Calculated properties

When the Cᵢ defect in 4H-SiC in P6₃mc (4H polytype, charge 0, spin 1, about Cs symmetry, nucleus: Si with 4 C at 1.78 to 1.88 Å, 2.56 Å from the atom with the most spin) is calculated with PBEsol on HSE06 geometries (remark: the isotropic part lacks core polarization), the isotropic part of the ²⁹Si hyperfine tensor is -51.2 MHz and the anisotropic ²⁹Si hyperfine constant b (A∥ = a + 2b) is -3.38 MHz.